Calculated properties

| compound | case | method | remark | infrared intensity (per cell, field normal to the surface) [km/mol] |
|---|---|---|---|---|
| low-cristobalite SiO2(101) (single-silanol coverage: 4.9 nm⁻²) | band of the bend of OH bonded to Hf and O (the higher in wavenumber of 2 such; one mode per cell) at the reacting site after the step O-HfCl3* + H2O2 → O-HfCl2(OOH)* + HCl (earlier: HfCl4 binds at O-H and loses Cl as HCl), 1.6 nm² cell | GGA-PBEsol | not checked against measurements; the product may have lower forms | 6.1 |
| NH2/H-terminated Si(100)-(2×1) (one of each per dimer, all NH2 on the same side of the dimer row) | band of the symmetric C-H stretch of CH3 bonded to C (3 modes per cell) at the reacting site after the step N-H* + Hf(NEtMe)4 → N-Hf(NEtMe)3* + HNEtMe, 1.2 nm² cell | r2SCAN+rVV10 | not checked against measurements; the product may have lower forms | 20 |